Computed values

Task: estimate the PBE+U result for K2VCrF8 (P2/c).
Answer: E_form -3.16 eV atom⁻¹

Task: estimate the AM05 result for TiVGe2Si2 (F222, orthorhombic).
Answer: E_form -0.49 eV atom⁻¹